DFT results

(110) AlHfLiPt surface (No. 216)
functional: r2SCAN
surface formation energy: 1.9 J/m2

PtSc2ZrO6 (Cm)
functional: r2SCAN
enthalpy of formation: -3.1 eV atom⁻¹

(112) As4CrV3Zr4 surface (No. 47)
functional: r2SCAN
electron work function: 3.9 eV

O7Ta2V (No. 5)
functional: r2SCAN+U+rVV10
enthalpy of formation: -2.9 eV atom⁻¹